First-principles data

r2SCAN-D4/SMD//B3LYP-D4 predicts that HF-induced Si-Cl cleavage in Si(SiH3)3-Cl (halogen-etched Si cluster model, aqueous) (4 additional explicit water molecules, 1 M etchant, direct pathway without an adduct, not the lowest path found) (remark: this method missed its lab check) has a Gibbs energy of activation at 25 °C taken as the largest increase from the reactants or any preceding minimum of 38.4 kJ/mol. LC-ωPBE-D3(BJ)/SMD//B3LYP-D4 with no outer waters predicts that the reduction of aqueous [VOF2(H2O)3] by one electron and one H⁺ to give [VF2(OH)(H2O)3] (remark: the same calculation in ωB97M-V/SMD missed its lab check; the method's mean absolute error on like measurements is 0.44 V) has a standard electrode potential vs SHE of 0.51 V. DFT (r2SCAN) predicts that RuSi [Pm-3m] (sheared along [1-10] on (110), cell otherwise free to relax) has a length of the most stretched Ru–Ru bond at 0% shear strain of 2.913 Å, a length of the most stretched Ru–Ru bond at 1.4% shear strain of 2.934 Å, a length of the most stretched Ru–Ru bond at 3.5% shear strain of 2.966 Å, a length of the most stretched Ru–Ru bond at 7% shear strain of 3.023 Å and a length of the most stretched Ru–Ru bond at 10.5% shear strain of 3.085 Å. ωB97M-V/C-PCM//B3LYP-D4 with no outer waters predicts that C6H4O2²⁻ coordination to aqueous [Y(C6H4O2)(H2O)7]⁺ forming [Y(C6H4O2)2(H2O)4]⁻ with loss of 3 H2O (ligand, in any protonation state: catecholate) (remark: the same calculation in ωB97M-V/SMD missed its lab check) has a log10 of the stability constant at 25 °C of 30.5. BEEF-vdW on rev-vdW-DF2 geometries gives an ordered monolayer of the silanetriol C6H7F9O3Si (O-H* + R-Si(OH)3 → O-Si(OH)2R* + H2O, R = 1H,1H,2H,2H-perfluorohexyl) on 4H-SiC(0001), with one OH on each top Si atom (remark: this kind of calculation missed its lab check; on the hexagonally stacked one of this polytype's two terraces; the silanes aren't cross-linked) an optimal packing density among 2.44, 3.05 and 3.49 (lowest energy per molecule) of 3.05 molecules/nm². PBE0-D3(BJ)//ωB97X-D3(BJ) predicts that the gas-phase dissociation MnCp(CO)2(NH3) → MnCp(CO)2 + NH3 (remark: not checked against measurements; the double hybrid and the other functionals disagree; a ground state's spin is unsure) has a 0 K bond dissociation energy of 0.92 eV. HSE06 on r2SCAN+rVV10 geometries predicts that a (111) MgO/BeO superlattice in the rock-salt structure (1 and 1 cation planes in turn, stress-free, space group R3) (remark: not checked against measurements; the rock-salt cell is probably only metastable; the structure is a saddle, not a minimum) has a computed E_g of 7.1 eV. r2SCAN on HSE06 geometries predicts that C replacing Si paired with Ti replacing Si (C_Si–Ti_Si) in beta-Si3N4 [P6_3/m] (charge +1, spin 1/2, about C1 symmetry, nucleus: Si with 4 N at 1.72 to 1.73 Å, 1.72 Å from the atom with the most spin, the higher in isotropic coupling's size of 2 such) (remark: the isotropic part lacks core polarization) has a ²⁹Si isotropic hyperfine coupling constant of 32.3 MHz and an anisotropic ²⁹Si hyperfine constant b (A∥ = a + 2b) of 0.46 MHz. DFT (r2SCAN) gives a vacancy on an O site with F incorporated, near the interface of Al2O3 on InP(001) with In termination (0.1 Å into the amorphous Al2O3 from interface 1, the upper cation-terminated (001) face of InP against Al2O3) (remark: one site in one model; includes a wider rearrangement of the stack; not checked against measurements) a fluorine binding energy (positive when bound, relative to the free atom) for a charge-conserving reaction at q = +1 of 7.11 eV, a fluorine binding energy (positive when bound, relative to the free atom) for a charge-conserving reaction at q = 0 of 5.67 eV, a fluorine binding energy (positive when bound, relative to the free atom) for a charge-conserving reaction at q = -1 of 5.64 eV, a binding energy with respect to free atomic fluorine for a mid-gap Fermi level in InP (positive means favourable) of 6.62 eV and a F binding energy relative to the gas-phase atom (positive when bound, electron chemical potential at the InP CBM) of 6.12 eV. HISS gives H interstitial in amorphous In-Ga-Sn-O (In:Ga:Sn = 4:1:1) (avg. over sites) (remark: a learned potential made the glass; not checked against measurements; some of its traps are shallow in r2SCAN, and may ionise in a larger cell) a transition level (1+/1−) below E_c of -0.76 eV and a position of the +1/-1 charge-state transition below the conduction band bottom, once each charge state has taken any downhill hop of -0.73 eV. r2SCAN+rVV10 predicts that a bilayer of boron phosphide on WSSe (S-W-Se from the bottom) in AbA Bc stacking (stacking listed bottom to top, anions in uppercase, layers strained to a common in-plane lattice constant) (remark: not checked against measurements) has an absolute K-point VBM position (referenced to the vacuum above) of -5.251 eV, a wavefunction weight on layer 1 from the bottom at the valence band edge E_v of 98 %, a wavefunction weight on layer 2 from the bottom at the valence band edge E_v of 2 %, an E_CBM(K) − E_vac (top side) of -4.280 eV, a wavefunction weight on layer 1 from the bottom at the conduction band edge E_c of 10 % and a wavefunction weight on layer 2 from the bottom at the conduction band edge E_c of 90 %. DFT (r2SCAN) predicts that a Ga atom (bonded to 4 O; 3.68 Å from the defect) at an O vacancy holding one H (charge +1; as H on metal; the missing O was bonded to 3 Ga; nearest metals Ga at 1.8 Å, Ga at 2.1 Å, Ga at 2.4 Å, Ga at 3.2 Å and Ga at 3.5 Å) in amorphous Ga2O3 (remark: such values missed their lab check; a learned potential made the glass) has a ⁷¹Ga quadrupole coupling constant (C_Q) of -24.3 MHz and an asymmetry parameter of the nuclear quadrupole interaction of 0.35. HSE06-D3(BJ)//r2SCAN+rVV10 gives the etch step *SnF + *O + HF(g) + H2O(g) → *SnF-F + *O-H + H2O(g), where F is shared with Sn and Sn (HF splitting its H-F bond over SnF and O, with H2O as the proton's relay) on fluorinated rutile SnO2(110), with 4.7 terminal F and 4.7 bridging F per nm² (1.29 nm² cell) (remark: not checked against measurements; a barrierless path may exist; a higher saddle may lie on the way; sensitive to the slab's thickness; the products lie above the transition state; the saddle covers only a later part of the step) an activation barrier from the start of the path of 0.21 eV and a transition-state energy relative to the separated reactants of -0.86 eV. rev-vdW-DF2 predicts that the reaction BH3* → BH2* + H* on Mo(110) precovered with 6.2 I per nm² (1.12 nm² cell) (remark: this method missed its lab check on clean surfaces' barriers; any barrier to entering the layer is left out) has an energy of the activated complex relative to the reactant in the gas phase of -1.86 eV. DFT (r2SCAN) gives InP(111) [F-43m] (relaxed 1×1 slab, thickness 20.5 Å, interlayer spacing at the cut 2.56 Å, one side In-terminated and the other P-terminated) (remark: may depend on the slab's thickness) a WF (on the side cut with In outermost) of 4.0 eV and a WF (on the side cut with P outermost) of 5.4 eV. DFT (r2SCAN) gives an O atom (bonded to 4 Zn; 2.84 Å from the defect) at interstitial H (charge +1; as a hydroxyl; nearest metals Zn at 2.4 Å, Zn at 2.5 Å, Zn at 2.5 Å, Zn at 2.6 Å and Zn at 2.6 Å) in amorphous Ga-Zn oxide (Ga:Zn = 1:5) (remark: such values missed their lab check; a learned potential made the glass) an oxygen-17 quadrupolar coupling C_Q of -1.19 MHz and an asymmetry parameter of the nuclear quadrupole interaction of 0.46.